DFT results

compound; symmetry; method; result
MgBeTe2; I-42d; r²SCAN+rVV10; "single-crystal elastic constant C11 73.7 GPa; single-crystal elastic constant C12 37.6 GPa; single-crystal elastic constant C13 38.5 GPa; single-crystal elastic constant C33 60.6 GPa; single-crystal elastic constant C44 31.1 GPa; single-crystal elastic constant C66 27.8 GPa"
Sc4GaAsSe2; P2/m; r²SCAN; "single-crystal elastic constant C44 66.6 GPa; single-crystal elastic constant C55 62.2 GPa; single-crystal elastic constant C66 47.5 GPa; single-crystal elastic constant C15 -12.5 GPa; single-crystal elastic constant C25 20.2 GPa; single-crystal elastic constant C35 1.4 GPa"
BaGa2Te2S2; Cccm; r²SCAN+rVV10; "single-crystal elastic constant C44 7.9 GPa; single-crystal elastic constant C55 21.4 GPa; single-crystal elastic constant C66 16.3 GPa"
SrSiO3; P212121; r²SCAN; "single-crystal elastic constant C44 26.8 GPa; single-crystal elastic constant C55 38.8 GPa; single-crystal elastic constant C66 43.9 GPa"